Computed values

crystal	symmetry	system	functional	result
Hf<sub>3</sub>Ta<sub>2</sub>N<sub>5</sub>	#12	+3.6% biaxial strain in the (001) plane	PBEsol	density of states within about 0.2 eV of the Fermi energy 0.321 states/eV per atom; strain energy per atom 47.07 meV/atom; average in-plane stress (tensile positive) 18.39 GPa
Rh	Fm-3m	+2.4% uniaxial strain along [111]	revTPSS	density of states within about 0.2 eV of the Fermi energy 1.317 states/eV per atom; ⟨v<sub>F</sub>⟩ 5.998 10⁵ m/s; strain energy per atom 12.44 meV/atom; stress along the uniaxial loading direction (positive for tension) 11.85 GPa
La4Ir3Zn	Pmm2	-	r²SCAN	density of states within about 0.2 eV of the Fermi energy 0.640 states/eV per atom
In<sub>3</sub>Sb<sub>2</sub>As	#139	-	MS-PBEl	density of states within about 0.2 eV of the Fermi energy 0.558 states/eV per atom